DFT results

According to HSE12s, CaMgGe(100) [P4/nmm, #129] (13.1 Å thick film) has a computed band gap of 0.41 eV.
According to hybrid DFT (HSE06), a (10-10) film of Sr2Zn6Ga3 (about 13 Å thick (on the ordered crystal's own axes), with Al for the outermost Ga) has a computed band gap of 0.00 eV.
According to DFT-PBEsol, GdVO3(100) [Pnma, #62] (5.6 Å thick film) (remark: not the ground state) has a density of states within about 0.2 eV of the Fermi level of 1.123 states/eV per atom, a spin polarisation near the Fermi level of -3.69 % and a largest spin moment on one atom of 6.880 μB.
At the HISS+SOC level, ZnPbF6(10-10) [R-3, #148] (7.6 Å thick film) shows an ionization potential of 10.68 eV.
According to DFT (LDA), TiRh2Al(100) [I4/mmm, #139] (8.2 Å thick film) has a density of states within about 0.2 eV of the Fermi level of 0.722 states/eV per atom.
At the r²SCAN+rVV10 level, a neutral Ti-on-Pd antisite (5-fold site) in Sr2TiPd3As4 [P-4m2, #115] (40-atom simulation cell, with respect to the elemental phases) shows a formation energy of 0.75 eV.
At the DFT-PBEsol level, Hg2Zn2STe3 [Cm, #8] shows a lowest optical phonon at the zone centre (negative if imaginary) of 21.56 cm⁻¹.
According to hybrid DFT (HSE06), a neutral N-site vacancy (site 4 of 5) in Hf3Zr3CN5 [Pmm2, #25] (calculated in a cell of 24 atoms) has a density of states within about 0.4 eV of the Fermi level of 0.266 states/eV per atom.
According to optB88-vdW, the (110) surface of AgIn4 [I4/m] (19.5 Å film) (remark: doubtful: the cells may differ in a second way, such as a distortion that only some of them made, so their differences needn't come from the stated change) has a work function of 4.14 eV.
According to PBEsol+SOC, a neutral Al vacancy (next to 8 Al and 6 Cr) in Cr3Al4 [I4/mmm] (35-atom cell) (remark: doubtful: the cells may be in different spin or electronic states, so their differences needn't come from the stated change) has a density of states within about 0.4 eV of the Fermi level of 0.657 states/eV per atom, a net spin moment of the cell of 11.52 μB and a largest spin moment on one atom of 2.011 μB.
At the DFT (LDA) level, a neutral P-site vacancy in Y2InP [R-3m, #166] (calculated in a cell of 28 atoms) shows a density of states within about 0.4 eV of the Fermi level of 0.589 states/eV per atom.
At the DFT-PBEsol level, a film, in (11-20) orientation, of SrPtAs (ca. 11 Å thick, in the ordered crystal's own setting) shows a density of states within about 0.2 eV of the Fermi level of 0.466 states/eV per atom.
According to r²SCAN+D3(BJ), Mg2Cd2S3Te [P3m1, #156] has a mean electron effective mass of 0.22 electron masses.
According to r²SCAN+D3(BJ), a P dopant on a S site in Sn3S2Se4 [P-3m1, #164] (12.5% P substitution) has a lattice constant a of 3.792 Å, a lattice constant c of 18.13 Å, a mean distance from the doped site to its 3 nearest neighbours of 2.590 Å and a change in volume per atom of -0.362 %.
At the PET-OMat-S (machine-learned potential) level, a neutral Sc-on-Pt antisite (next to 12 Pt) in ScPt7 [Fm-3m] (32-atom cell, Sc-rich) shows a formation energy of -4.67 eV.
According to r²SCAN+rVV10, Mg2NiO3(11-20) [P-3m1, #164] (8.9 Å thick film) has a largest spin moment on one atom of 1.665 μB.